{"formula": "HfO2 (polar orthorhombic Pca2₁) doped with Gd on 6.25% of the cation sublattice and charge-balanced by vacancies on 1.56% of O sites", "case": "biaxially strained (+2%) (001) film, single Hf30Gd2O63 SQS, coherent polarization reversal through the tetragonal structure", "xc": "HSE06 on r²SCAN+rVV10 geometries", "remark": "not checked against measurements; the tetragonal structure is distorted", "polarisation switching barrier [meV per formula unit]": 48.6}
{"formula": "interstitial oxygen close to the interface between HfO2 and GaN(0001)", "case": "3.5 Å from interface 1 into the amorphous HfO2, Ga-polar (0001) GaN/HfO2, 3 Hf + 1 O neighbours in charge state 0, 4 Hf in charge state -2", "xc": "HISS", "remark": "one site in one model; shallow levels aren't counted; includes a wider rearrangement of the stack", "most stable defect charge state with the Fermi energy at the valence-band maximum of GaN [e]": 0.00, "stable charge state at the CBM of GaN [e]": -2}
{"formula": "V_O near the interface of amorphous HfO2 deposited on monolayer WS2", "case": "site in the amorphous HfO2 film, 6.1 Å off interface 2, CN = 3 (Hf)", "xc": "HSE06+D3(BJ)", "remark": "one site in one model", "total spin moment in charge state 0 [μB]": 0.00, "R_min(Hf-Hf) across the vacancy (charge 0) [Å]": 3.32}
{"formula": "heavily silicon-doped BAs (F-43m, 2.3×10²¹ dopant atoms/cm³ on 6.25% of the arsenic sites)", "case": "periodic charge-neutral doping, pristine r2SCAN lattice constants, SOC not included", "xc": "TASK on r²SCAN geometries", "remark": "not checked against measurements; the Fermi level is uncertain", "energy difference between the valence band edge and the Fermi level (Ev − EF) [eV]": 0.627, "CBM position above EF [eV]": 2.114}
{"formula": "WSi2", "case": "surface step with line direction [001] on the (110) plane, C11b structure, unreconstructed, one layer high", "xc": "r²SCAN+rVV10 on rescaled PBEsol geometries", "remark": "this method missed its lab check; not converged with the slab's thickness or the k-mesh; the unreconstructed terrace may be unstable against steps; sensitive to numerical error, as the lowest step costs so little", "step energy ratio β/β_[1-10] (per unit length)": 365.73}
{"formula": "amorphous In-Ga-Zn oxide (In:Ga:Zn = 3:2:1)", "case": "O atom (neighbours Ga at 1.84 Å (which has 5 O), Ga at 1.87 Å (5 O), Zn at 1.94 Å (5 O); 2.4 Å from the defect) at interstitial H (charge -1; as H on metal; nearest metals In at 1.8 Å, Ga at 2.5 Å, Zn at 2.7 Å, In at 3.0 Å and Ga at 3.1 Å)", "xc": "r2SCAN meta-GGA", "remark": "not checked against measurements; a learned potential made the glass; usually not the lowest form at this charge; without the cell's charged background, about 0.2 eV higher per unit of positive charge; with the core hole its sign may differ", "initial-state O 1s core-level binding energy shift relative to the O average in the defect-free film [eV]": -0.67, "O 1s binding energy shift in the initial-state approximation, relative to the same atom without the defect [eV]": -0.84}
{"formula": "single Cu adatom on one pseudomorphic layer of Ru grown on W(110)", "xc": "DFT (PBEsol)", "remark": "the clean slab's structure differs between functionals; the added element's arrangement is assumed", "energy change when the adatom swaps with a surface atom [eV]": 0.808}
{"formula": "a-InGaZnO (In:Ga:Zn = 2:3:1)", "case": "H atom (of a hydroxyl; nearest O at 0.997 and 1.75 Å; its O has Ga at 1.91 Å (which has 4 O), In at 2.29 Å (6 O), In at 2.52 Å (4 O)) at interstitial H (charge -1; as a hydroxyl; nearest metals Ga at 2.3 Å, Ga at 2.3 Å, Ga at 2.7 Å, In at 2.8 Å and In at 2.9 Å)", "xc": "HSE06 on r²SCAN geometries", "remark": "such values missed their lab check, which had only other elements; a learned potential made the glass; metals trap two of the electrons, and in HSE06 such forms are almost never as stable as charge +1", "NQCC C_Q for ²H [MHz]": 0.201, "EFG asymmetry parameter η": 0.10}
{"formula": "clean Ge(001)-(2×1) apart from the reaction site", "case": "reaction PH* → P* + H* (decomposition of an adsorbed fragment; the group's H moves to a surface Ge atom that is bonded to its site) bridging neighbouring atoms of two dimers in one row (Ge and Ge), slab model with a 2.56 nm² lateral cell", "xc": "r²SCAN+rVV10", "remark": "other bonds change too; the surface rearranged as it relaxed", "ZPE correction to Ea (initial state of the path as reference) [eV]": -0.08, "change in zero-point energy on reaction [eV]": 0.00}
{"formula": "Pt", "sg": "Fm-3m, cubic", "case": "kink on the close-packed B-type step (triangular microfacet) on the (111) surface, for the platinum atom having 8 neighbors in a 3.32 Å radius, on the unreconstructed high-index (9 11 5) face with one kink every 6.9 Å and 8.0 Å wide terraces", "xc": "DFT (PBEsol)", "z − z_bulk (z along the outward normal of the vicinal surface) [Å]": -0.11, "average bond length change relative to bulk [%]": -1.4, "centroid of the occupied d-projected DOS with respect to EF [eV]": -2.74}
{"formula": "the aqueous cleavage of the Si-Br bond of Si(SiH3)3-Br (a cluster model of silicon after a halogen's etch) by water", "case": "1 further explicit water, in pure water, associative path", "xc": "LC-ωPBE-D3(BJ)/SMD//B3LYP-D4", "remark": "this method missed its lab check; the change with temperature is unreliable; rough, as its top isn't a saddle", "per-bond log10 TST rate (rate in s⁻¹) in water alone at T = 80 °C": 1.2, "per-bond log10 TST rate (rate in s⁻¹) in water alone at T = 160 °C": 2.0}
{"formula": "Si-H bond cleavage in Si(SiH3)3-H (Si cluster model) by aqueous HF", "case": "1 extra explicit H2O, etchant concentration 1 mol/L, direct, adduct-free", "xc": "ωB97M-V/SMD//B3LYP-D4", "remark": "this method missed its lab check", "gas-phase electronic contribution to ΔG‡ at 25 °C [kJ mol⁻¹]": 181.1, "implicit solvation contribution to the free energy barrier at 25 °C [kJ mol⁻¹]": -69.2, "ZPE correction to the activation free energy at 25 °C [kJ mol⁻¹]": 0.1, "thermal enthalpy component of the free energy barrier at 25 °C [kJ mol⁻¹]": 0.6, "−TΔ‡S (25 °C) [kJ mol⁻¹]": 40.9}
{"formula": "interstitial O at the coincidence interface of Si-terminated CoSi2(111) with Si-terminated 3C-SiC(111)", "case": "one solute atom per 1.10 nm², matched at 9:13 surface cells, rotated by 13.9°, SiC strained by 1.5% and 1.5%", "xc": "r2SCAN meta-GGA", "remark": "this method missed its lab check; an idealized interface, with no sites tried inside the SiC", "solute-induced change in the work of separation per solute atom in the Rice-Wang model, solute on the CoSi2 side after fracture (negative = embrittling) [eV]": 0.50, "solute-induced change in the work of separation per unit area, with the solute left on the CoSi2 fracture surface [J/m²]": 0.07}
{"formula": "one bromine atom introduced into the amorphous Ta36Si14N50 structure", "case": "in one cell, at the highest saddle of the easiest endless path, with nearby atoms Si 2.30, Ta 2.48, N 2.53, Ta 2.60, N 2.63, Ta 2.70, Ta 3.01 Å away, without zero-point energy", "xc": "r2SCAN meta-GGA", "remark": "not checked against measurements; for H in metallic glasses such barriers are mostly above the measured ones; a learned potential made the glass", "activation energy for permeation per atom relative to Br2 gas [eV]": 4.56}
{"formula": "alpha-Al2O3", "sg": "R-3c, rhombohedral", "case": "C_Al-Si_Al, charge -1, C1 symmetry, local vibrational mode: the 3rd highest of 5", "xc": "r2SCAN meta-GGA", "remark": "its lab check passed, but had no case like this", "isotopic shift Δν in the harmonic approximation (³⁰Si relative to ²⁸Si at the Si atom of the defect) [1/cm]": -12.0}
{"formula": "α-AlF3(01-12) with one added AlF3 unit", "case": "reaction Al* + 3 F* + PEt3(g) → AlF3(PEt3)(g) at the added Al atom (originally bonded to 5 F), 1.92 nm² cell", "xc": "RPBE//r²SCAN+rVV10", "remark": "not checked against measurements", "overall reaction energy, normalized per atom removed [eV]": 0.46}
{"formula": "RuTi", "sg": "Pm-3m", "case": "Ca migration by the vacancy mechanism, on Ti's site, paired with a vacancy of Ti", "xc": "optB86b-vdW on r²SCAN geometries", "remark": "the same calculation in r2SCAN missed its lab check; may not be converged with the cell's size; an upper bound", "extrinsic diffusion activation energy (fixed vacancy concentration) [eV]": 2.63}
{"formula": "bare GaN(10-10)", "case": "F atom (bonded to Ga of the surface; F-surface Ga 1.78 Å) of reacted SF6 (split into F3S (on N), F (on N) and 2 × F (on Ga)), coverage 1.01 per nm²", "xc": "HSE06 ΔSCF on r²SCAN+rVV10 geometries", "remark": "its lab check passed, but had no case like this; other products may be lower", "binding energy Eb of the fluorine 1s level with respect to the vacuum level of the surface without adsorbates (calibrated to one measured line) [eV]": 688.50}
{"formula": "one Nb atom on free-standing monolayer GaSe with one Se vacancy in the upper face", "xc": "RPBE on r²SCAN+rVV10 geometries", "remark": "not checked against measurements; a trap on the path costs more to leave; from below, a trap on the path costs more to leave; assumes that the spin changes freely; leaving the opening costs more", "penetration barrier from above, relative to the landing site [eV]": 2.07}
{"formula": "the aqueous oxidation of the Si-Si bond of Si(SiH3)(OH)2-SiH3 (a cluster model of silicon) by ClO⁻", "case": "3 further explicit waters, etchant at 1 mol/L, one-step oxidation", "xc": "ωB97M-V/SMD//B3LYP-D4", "remark": "this method missed its lab check; only the oxidant's O transfer was searched, and its Cl transfer may be much faster", "gas-phase electronic contribution to ΔG‡ at 25 °C [kJ mol⁻¹]": -85.0, "implicit solvation contribution to the free energy barrier at 25 °C [kJ mol⁻¹]": 53.1, "ZPE correction to the activation free energy at 25 °C [kJ mol⁻¹]": 12.9, "thermal enthalpy component of the free energy barrier at 25 °C [kJ mol⁻¹]": -2.8, "−TΔ‡S (25 °C) [kJ mol⁻¹]": 61.4}
{"formula": "IrCl(CO)3 + SiHCl3 → Ir(SiCl3)(CO)3 + HCl (silylation, gas phase)", "xc": "transition-state theory with Eckart tunneling on ωB97M-V//ωB97X-D3(BJ)", "remark": "not checked against measurements", "log10 of the reaction efficiency k/k_coll at 100 °C in the high-pressure limit": -12.0, "log10 of the reaction efficiency k/k_coll at 200 °C in the high-pressure limit": -10.8, "log10 of the reaction efficiency k/k_coll at 300 °C in the high-pressure limit": -10.1, "log10 of the reaction efficiency k/k_coll at 400 °C in the high-pressure limit": -9.5}
{"formula": "bare β-Mo2N(001)", "case": "ordered monolayer of the thiol C12H26S (R-SH → RS* + ½ H2, R = dodecyl), 2-molecule cell, 3.69 molecules/nm²", "xc": "rev-vdW-DF2", "remark": "this kind of calculation missed its lab check; r2SCAN+rVV10's magnetism here may be an artefact", "z_max(molecules) − z_max(uncoated surface), excluding H atoms [Å]": 12.1}
{"formula": "α-quartz SiO2", "sg": "P3221, trigonal", "case": "S_O-H_i, charge 0, spin 1/2, about C1 symmetry, nucleus: Si with 3 O at 1.60 to 1.61 Å and 1 S at 2.09 Å, 2.64 Å from the atom with the most spin", "xc": "DD-PBE0 on HSE06 geometries", "remark": "this charge is never the stable one", "site spin magnetisation (Voronoi-cell integration) [electrons]": 0.001}
{"formula": "non-crystalline In-Zn oxide of metal composition In:Zn = 2:1", "case": "Zn atom (bonded to 4 O; 3.80 Å from the defect) at interstitial H (charge -1; as H on metal; nearest metals Zn at 1.6 Å, Zn at 1.7 Å, In at 2.9 Å, In at 3.3 Å and Zn at 3.6 Å)", "xc": "HSE06 on r²SCAN geometries", "remark": "such values missed their lab check; a learned potential made the glass; usually not the lowest form at this charge; includes a lasting rearrangement of the glass", "electric quadrupole interaction constant C_Q(⁶⁷Zn) [MHz]": 33.9}